r²SCAN predicts that Nd7Pt3 (P63mc, hexagonal) has a modulus of rigidity of 16 GPa and a modulus of elasticity of 44 GPa.

r2SCAN+rVV10 predicts that Li3La2As3 (P63/mcm) has a density ρ of 4.33 g/cm³, an E_compound − E_competing phases of 132 meV per atom and an E_coh per atom of 4.02 eV/atom.